DFT results

Pd2In3 (P-3m1), +2.4% uniaxial strain along [0001] by PBEsol (remark: doubtful) -> energy relative to the unstrained cell 4.338 meV/atom
B4PAs2Sb (R3m), +1% biaxial strain in the (11-20) plane, other dimensions held by PBEsol -> energy relative to the unstrained cell 3.071 meV/atom, mean in-plane stress, positive in tension 3.421 GPa
ordered W0.5Mo0.5S2 (P-6m2), -3% uniaxial strain along [11-20] by BEEF-vdW -> energy relative to the unstrained cell 11.97 meV/atom, uniaxial stress, positive in tension -6.635 GPa
TlSe-type In0.5Ga0.5Te (I4/mcm), +2% biaxial strain in the (110) plane by PET-MAD-S 1.6 (machine-learned potential) -> energy relative to the unstrained cell 3.462 meV/atom, mean in-plane stress, positive in tension 0.883 GPa
Ba2ScSbO6 (Fm-3m), +0.75% biaxial strain in the (001) plane by SCAN -> energy relative to the unstrained cell 1.388 meV/atom, mean in-plane stress, positive in tension 2.308 GPa
BeAg2SnTe4 (I-42m), +0.75% shear strain between [100] and [001] by PET-OMAD-S (machine-learned potential) -> energy relative to the unstrained cell 0.113 meV/atom, shear stress 0.160 GPa
TaCr2 (Fd-3m), +1% uniaxial strain along [111] by PET-OMAD-S (machine-learned potential) -> energy relative to the unstrained cell 0.416 meV/atom, uniaxial stress, positive in tension 0.962 GPa
Ca2Co2BSi (Immm), -3% biaxial strain in the (100) plane by PBEsol (remark: doubtful) -> energy relative to the unstrained cell 14.50 meV/atom
Al6P5As (C222), +2.4% uniaxial strain along [010], other dimensions held by BEEF-vdW -> energy relative to the unstrained cell 4.635 meV/atom, uniaxial stress, positive in tension 2.922 GPa
Mg2Zn3Te5 (I-4m2), +1.5% uniaxial strain along [110] by r²SCAN -> energy relative to the unstrained cell 0.727 meV/atom, uniaxial stress, positive in tension 0.516 GPa
MgBi2Te4 (R-3m), +2.4% shear strain between [0001] and [1-100] by LDA -> energy relative to the unstrained cell 1.677 meV/atom, shear stress 0.728 GPa
CdI2-type NiO2, +1.2% shear strain between [1-100] and [0001] by LDA (remark: doubtful: it relaxed to a cell whose proportions differ from the given one's by over 8%) -> energy relative to the unstrained cell 0.059 meV/atom, shear stress 0.135 GPa
Ga6P2As3Sb (P-4m2), +2% biaxial strain in the (001) plane by GFN1-xTB (tight binding) -> energy relative to the unstrained cell 5.054 meV/atom, mean in-plane stress, positive in tension 1.619 GPa
VFeF6 (R-3), -2% biaxial strain in the (0001) plane by r²SCAN (remark: doubtful: the reference from which the result counts may be unsound) -> energy relative to the unstrained cell -26.87 meV/atom
AlAs, +3% uniaxial strain along [110] by optB88-vdW -> energy relative to the unstrained cell 6.549 meV/atom, uniaxial stress, positive in tension 2.963 GPa
YSc5AlN7 (R3m), -3% uniaxial strain along [1-100], other dimensions held by PBEsol -> energy relative to the unstrained cell 13.42 meV/atom, uniaxial stress, positive in tension -13.15 GPa